First-principles data

Q: What does r2SCAN give for β-phase Ga₂O₃ (C2/m) at a doping level of 1.6×10²¹ cm⁻³ (Mn substituting for 4.17% of the Ga atoms) (periodic array of neutral dopants, site beside 6 O, at the undoped r2SCAN lattice, third-lowest competing form, moved to the site beside 4 O, site symmetry m) (remark: not checked against measurements)?
A: The energy relative to the preferred form with site symmetry m is 0.63 eV, the mean nearest-neighbour distance of manganese is 1.875 Å, the shortest nearest-neighbour bond length at the manganese atom is 1.812 Å, the longest first-neighbour distance around the manganese atom is 1.914 Å, the displacement of the Mn atom from its ideal lattice site is 0.19 Å and the total spin moment per impurity is 4 μ_B.